First-principles data

| crystal | space group | system | theory | remark | result |
|---|---|---|---|---|---|
| GaIn6ScN8 | C2/m, no. 12 | neutral nitrogen interstitial, 32-atom supercell | DFT (LDA) | doubtful: the moment doesn't fit the electron count, so bands are partly filled on this k-mesh | calculated gap between filled and empty levels 0.000 eV |
| CaMgF4 | C2/c | neutral Cu interstitial, 24-atom cell | HSE12s | - | calculated gap between filled and empty levels 1.156 eV; net spin moment of the cell 1 μB; largest spin moment on one atom 0.150 μB |
| Hg3Se2Te | Pmm2, no. 25 | - | rev-vdW-DF2 | - | calculated gap between filled and empty levels 0.000 eV |
| wurtzite InAs | P63mc, no. 186 | iridium-for-indium substitution, 1 out of 18 | MS0 | - | calculated gap between filled and empty levels 0.075 eV |
| Cu2HgSiSeTe3 | Cm | - | optPBE-vdW | - | calculated gap between filled and empty levels 0.000 eV |
| Mg3BN3 | P4/mmm, no. 123 | neutral magnesium vacancy (4-fold site), 56-atom supercell | hybrid DFT (HSE06) | - | calculated gap between filled and empty levels 0.000 eV; net spin moment of the cell 2 μB; largest spin moment on one atom 0.353 μB |
| chalcopyrite SnZnN2 | - | phosphorus-for-nitrogen substitution, 1 out of 16 | DFT (r2SCAN) | - | calculated gap between filled and empty levels 0.119 eV |
| RbKSn2Bi2 | P3m1 | - | rev-vdW-DF2 | - | calculated gap between filled and empty levels 0.155 eV |
| pyrite-type PbO2 | Pa-3 | Cl substituting for O, 1 in 16 | DFT-PBEsol | - | calculated gap between filled and empty levels 0.000 eV |
| MgCa2S3 | P-3m1, no. 164 | lithium-for-magnesium substitution, 1 out of 4 | DD-r2SCANH | - | calculated gap between filled and empty levels 0.000 eV |
| InAgLi2Cl6 | R3, no. 146 | tin-for-indium substitution, 1 out of 4 | hybrid DFT (HSE06) | - | calculated gap between filled and empty levels 0.933 eV; net spin moment of the cell 1 μB; largest spin moment on one atom 0.299 μB |
| W2STe3 | P-3m1, no. 164 | niobium-for-tungsten substitution (next to 6 Te), 8.33% Nb-doped | vdW-DF2 | - | calculated gap between filled and empty levels 0.000 eV |
| AlIn3As4 | P-4m2, no. 115 | - | DFT-PBEsol | - | calculated gap between filled and empty levels 0.098 eV |
| FeZn5Hg3Se9 | Cm, no. 8 | pair in the close arrangement | MS-PBEl | - | calculated gap between filled and empty levels 0.087 eV |
| 21R-SiC | R3m | Se substituting for Si (site 1 of 7), 14.3% Se | DSH | - | calculated gap between filled and empty levels 0.000 eV |
| triclinic CuWO4 | P-1 | - | r2SCAN+D3(BJ) | not the ground state | calculated gap between filled and empty levels 0.932 eV |
| GaInScN3 | Cc, no. 9 | cadmium-for-scandium substitution, 1 out of 6 | PBE0-1/3 | - | calculated gap between filled and empty levels 2.311 eV; net spin moment of the cell 1 μB; largest spin moment on one atom 0.595 μB |
| Ga3In5TeSe7 | Pm, no. 6 | neutral selenium antisite on the gallium site (site 3 of 3), 32-atom supercell | HSE06+D3(BJ) | - | calculated gap between filled and empty levels 0.782 eV; net spin moment of the cell 1 μB; largest spin moment on one atom 0.391 μB |
| Ta5S8 | - | Nb substituting for Ta (site 1 of 3) in a sheet, 1 in 10 | hybrid DFT (HSE06) | - | calculated gap between filled and empty levels 0.000 eV |
| Hg3CdSTe3 | R3m, no. 160 | indium-for-cadmium substitution, 1 out of 4 | hybrid DFT (HSE06) | - | calculated gap between filled and empty levels 0.000 eV |
| SnGe8Si3 | P3m1, no. 156 | phosphorus-for-germanium substitution (site 1 of 8), 1 out of 32 | hybrid DFT (HSE06) | - | calculated gap between filled and empty levels 0.000 eV |
| MoW3S2Te6 | Pmm2, no. 25 | niobium-for-tungsten substitution (site 3 of 3), 1 out of 6 | hybrid DFT (HSE06) | - | calculated gap between filled and empty levels 0.000 eV |
| CoB2SnO6 | R-3, no. 148 | nitrogen-for-oxygen substitution, 1 out of 18 | DFT-PBEsol | - | calculated gap between filled and empty levels 0.099 eV |
| Ga6Al2N5P3 | Pm | Ge substituting for P (site 1 of 3), 1 in 6 | hybrid DFT (HSE06) | doubtful: the cell isn't fully relaxed | calculated gap between filled and empty levels 0.000 eV |